Calculations on the reaction SiH2Cl* + H* → SiH2* + HCl(g) (elimination from an adsorbed fragment; the group's Cl leaves with the other site's H, and its Si atom bonds to that site) at two neighbouring top atoms (C-SiH2Cl and C-H) on (000-1) surface of 4H-SiC with H adsorbed on the remaining sites (0.98 nm² supercell) with r²SCAN+rVV10 (remark: not checked against measurements) yield a reaction energy (to the separated products) of 2.92 eV, a reaction energy (to the adsorbed products, before desorption) of 2.60 eV and a desorption energy of the gaseous product of 0.32 eV. Calculations on dissociative electron attachment to gas-phase GeF₃(NH₂) yielding GeF₂(NH₂)⁻ + F with B2GP-PLYP-D3(BJ)//ωB97X-D3(BJ) (remark: not checked against measurements) yield a thermochemical threshold energy at 0 K of 2.59 eV. With r²SCAN, we obtain for Pt₅Sr (P6/mmm) (DFT-r2SCAN optimised crystal structure) a product ρλ of resistivity and mean free path (constant mean free path, along a) of 15.3 ×10⁻¹⁶ Ω m², a product ρλ of resistivity and mean free path (constant mean free path, along c) of 9.41 ×10⁻¹⁶ Ω m² and a product ρλ of resistivity and mean free path (constant mean free path, from the conductivity's mean over directions) of 12.7 ×10⁻¹⁶ Ω m². With r²SCAN, we obtain for an In atom (bonded to 5 O; 3.74 Å from the defect) at interstitial H (charge -1; as a hydroxyl; nearest metals Ga at 2.4 Å, Ga at 2.5 Å, Zn at 2.5 Å, Zn at 2.7 Å and In at 2.9 Å) in low-density amorphous InGaZnO₄ (5.53 g/cm³) (remark: such values missed their lab check, which had only other elements; a learned potential made the glass; metals trap two of the electrons, and in HSE06 such forms are almost never as stable as charge +1; includes a lasting rearrangement of the glass) a quadrupole coupling C_Q of ¹¹⁵In of -163 MHz and a field-gradient asymmetry η of 0.78. With harmonic transition-state theory on r²SCAN+rVV10//rev-vdW-DF2, we obtain for the reaction C2H6* → C2H5* + H* on Ir(111) (remark: the same calculation in rev-vdW-DF2 missed its lab check on barriers) a log10 of the forward rate constant in s⁻¹ (200 °C) of 7.9, a log10 of the forward rate constant in s⁻¹ (300 °C) of 8.6, a log10 of the forward rate constant in s⁻¹ (400 °C) of 9.0, a log10 of the backward rate constant in s⁻¹ (300 °C, per site at unit coverages) of 6.8 and a log10 of the reaction probability per collision from the gas (300 °C) of -2.5. With r²SCAN+rVV10, we obtain for the reaction Mo(C6H6)2 → C12H11Mo* + H* (by C-H scission) at a full inhibitor layer of butanethiol (bound by BuSH → C4H9* + S* + ½ H2; 2.7 per nm²), less one molecule per cell, on clean W(110) (1.48 nm² supercell) (remark: not checked against measurements; a spectator ligand has slipped on or left its metal; a structure isn't fully relaxed; other bonds change too; the inhibitors move aside, over an unknown barrier) a reaction energy (from the separated reactants to the adsorbed products) of -2.92 eV. With RPBE on r²SCAN geometries, we obtain for vacancy-mediated Cu diffusion in TiC (Fm-3m) (C-site substitutional–vacancy pair, vacancy also on the C site) (remark: not checked against measurements; activation energies built on it missed their lab check) a migration barrier (in all three dimensions) of 2.48 eV and a top of the highest hop in which the guest moves (above the lowest guest-vacancy pair) of 1.06 eV. With r²SCAN with HSE06 band edges, we obtain for an interstitial B atom in rutile TiO₂ (P4₂/mnm) (remark: a lower state may be missing; a further charge may be stable) a highest stable charge of 3 e and a lowest stable charge of 1 e. Calculations on the reactant complex for the gas-phase reaction of SiCl₃(CH₂CH₂CH₃) with Si(OH)(OSiH₃)₃ to give Si(OSiH₃)₃(OSiCl₂(CH₂CH₂CH₃)) and HCl (singlet; second reactant: a molecular model of a lone silanol; surface modeled: silica) with ωB97X-D3(BJ) yield a H-Cl distance (bond that the reaction forms) of 2.60 Å and a H-Cl Mayer bond order (bond that the reaction forms) of 0.04. With optB88-vdW//rev-vdW-DF2, we obtain for the dissociation of adsorbed Nb(CH₃O)₄ into adsorbed Nb(CH₃O)₃ and CH₃O on the Si-terminated NbSi₂(10-12) surface (remark: this method puts whole depositions too far uphill) a reaction energy (each species adsorbed separately) of -0.41 eV. With HSE06-D3(BJ)//r²SCAN+rVV10, we obtain for the reaction WF6 → WF5* + F* (opening one of the surface's Si-O bonds) on amorphous SiO₂ with a methylated surface, used as a model of SiOCH, having 2.8 Si-CH₃ and 1.4 OH per square nanometer (1.45 nm² supercell) (remark: not checked against measurements; one patch of a glass that a learned potential made; the slab may have a lower form) a reaction energy (from the separated reactants to the adsorbed products) of 0.11 eV. With r²SCAN, we obtain for TiN (Fm-3m) (in shear on (111) along [-1-12], other stresses relaxed) a distance between the Ti-N neighbours that the load stretches most (at 0% shear strain) of 2.116 Å, a distance between the Ti-N neighbours that the load stretches most (at 1.4% shear strain) of 2.128 Å, a distance between the Ti-N neighbours that the load stretches most (at 3.5% shear strain) of 2.148 Å, a distance between the Ti-N neighbours that the load stretches most (at 7% shear strain) of 2.182 Å, a distance between the Ti-N neighbours that the load stretches most (at 10.5% shear strain) of 2.219 Å and a distance between the Ti-N neighbours that the load stretches most (at 14% shear strain) of 2.257 Å. With CCSD(T)//ωB97X-D3(BJ), we obtain for the gas-phase dissociative electron attachment e⁻ + CHFCl2 → CHCl2 + F⁻ (remark: not checked against measurements) a thermochemical threshold energy at 0 K of 1.28 eV. Calculations on an O atom (bonded to 3 Al at 1.75 to 1.85 Å; 3.2 Å into the amorphous Al2O3 from the electrode's outer plane) in a stack of a-Al₂O₃ with Mo(110) top and bottom electrodes with LAK ΔSCF on r²SCAN geometries (remark: atoms' shifts narrowly missed their lab check; one small model of the interface; the stack has a lower, rebuilt form; the shift's zero is unsure by a few tenths of an eV) yield a core-level O 1s binding-energy shift (relative to the mean line 3 to 5.5 Å from the metal in the amorphous Al2O3) of -0.20 eV. Calculations on gaseous InCl3(NH3)⁺ (doublet, cation of: amminetrichloroindium) with ωB97X-D3(BJ) yield a zero-point energy of 1.154 eV, a lowest harmonic wavenumber of 48 cm-1 and a highest harmonic wavenumber of 3559 cm-1. With r²SCAN, we obtain for one impact of a neutral 15 eV Ar atom on monolayer of MoS2 (incident along the normal, aimed at a point 0.1 Å from the highest atom, which is S, on a line that passes 0.10 Å from S at the top and 1.73 Å from Mo 1.6 Å below the top, slab at 0 K, at the moment of the greatest force on the projectile) (remark: not checked against measurements; one trajectory, not a mean) a potential energy (relative to the slab at rest and the projectile far away) of 7.57 eV. With HSE06 ΔSCF, we obtain for an In atom (bonded to 7 O at 2.07 to 2.48 Å; 6.4 Å into the amorphous InGaZnO4 from the interface) in a stack of non-crystalline SiO₂ layer over a non-crystalline InGaZnO₄ underlayer (remark: atoms' shifts narrowly missed their lab check; one small model of the interface) a core-level In 3d binding-energy shift (relative to the mean line inside the amorphous InGaZnO4) of 0.03 eV. With rev-vdW-DF2//r²SCAN+rVV10, we obtain for the reaction HfCl4 → HfCl3* + Cl* at a full inhibitor layer of butanethiol (bound by BuSH + OH* → C4H9S* + H2O; 5.7 per nm²) on wurtzite CoO(0001) with 5.7 bridging OH per nm² (a model of cobalt's native oxide) (1.40 nm² cell) (remark: not checked against measurements; a structure isn't fully relaxed; from a constrained structure, not a true saddle; this method nearly closes the oxide's gap) a transition-state energy (relative to the separated reactants) of 2.98 eV, an activation barrier (from the adsorbed state) of 3.25 eV and a shift of the transition-state energy by the inhibitor (inhibited less uninhibited surface, each at its best site) of 5.32 eV. Calculations on a C atom (bonded to 3 H and N; one of 8 alike) of intact adsorbed Ta(NMe2)5 on clean Ru(0001) (coverage = 0.99/nm2) with RPBE ΔSCF on r²SCAN+rVV10 geometries (remark: its lab check passed, but had no case like this; at best metastable, as a reacted form is lower) yield a core-level C 1s binding energy (from the Fermi level, calibrated to one measured line) of 285.42 eV. Calculations on an N atom (bonded to 2 C, and to 2 Mo of the surface) of intact adsorbed imidazole on half-monolayer (2×1) phase of O in triply coordinated sites on Mo(110) (coverage = 0.89/nm2) with RPBE ΔSCF on r²SCAN+rVV10 geometries (remark: its lab check passed, but had no case like this; at best metastable, as a reacted form is lower) yield a core-level N 1s binding energy (from the Fermi level, calibrated to one measured line) of 399.69 eV. With LAK on r²SCAN geometries, we obtain for Si₃Ge in the P-4m2 structure with 6.25% substitution of Ge by Al (7.5×10²⁰ cm⁻³) (ordered alloy phase, periodic dopants in the neutral charge state, undoped r2SCAN lattice vectors, spin-orbit effects omitted) (remark: not checked against measurements) a computed band gap of the undoped host of 0.929 eV. Calculations on an isolated pair of neutral C and Hf atoms (lowest electronic state found, spin-unrestricted) with scalar-relativistic Hartree-Fock (remark: unlike r2SCAN's) yield a net number of unpaired spins (0.25 Å apart) of 2, a net number of unpaired spins (0.3 Å apart) of 2, a net number of unpaired spins (0.35 Å apart) of 2, a net number of unpaired spins (0.6 Å apart) of 2 and a net number of unpaired spins (1.2 Å apart) of 2. With DFT-LDA, we obtain for tin-doped monoclinic HfO₂, S.G. P21/c, 3.12% cation-site doping, 1.56% of O sites vacant and uncompensated (no applied stress, one SQS realization with cell contents Hf₃₁SnO₆₃) (remark: not checked against measurements) a mean static permittivity (at fixed strain) of 18.2, a mean optical permittivity of 5.12, a lowest principal static permittivity (at fixed strain) of 14.9, a middle principal static permittivity (at fixed strain) of 19.0 and a highest principal static permittivity (at fixed strain) of 20.7. With r²SCAN+rVV10, we obtain for the etch step (*NH)(*O)SiF2 + HF(g) + HF(g) → (*O)SiF3···*NH2 + HF(g) (HF adding across the Si-N back bond, with a second HF as the proton's relay; once the site has reacted with 1 HF) on amorphous Si₂N₂O with NH₂, OH and NH surface densities of 1.7, 3.4 and 3.4 nm⁻², respectively (starting coordination of the Si site: 2 F at 1.58, 1.60 Å + 1 O at 1.62 Å + 1 N at 1.68 Å, A_cell = 1.18 nm²) (remark: not checked against measurements; its edge-sharing tetrahedra may be unusually reactive; one patch of a glass that a learned potential made; one site of one small amorphous model; the surface is metastable, as it has a lower form) a reaction energy (from the separated reactants to the separated products) of -0.41 eV, a reaction energy (from the separated reactants to the adsorbed products, before desorption) of -1.07 eV and a desorption energy of the gaseous product of 0.66 eV.